Compound; Symmetry; System; Theory; Work function [eV]
NbMo2Se4Te2; -; nanosheet; HSE06 hybrid DFT; 5.32
Zr3InC; C2/m, no. 12; (100) face, t_film = 9.7 Å; SG4; 3.62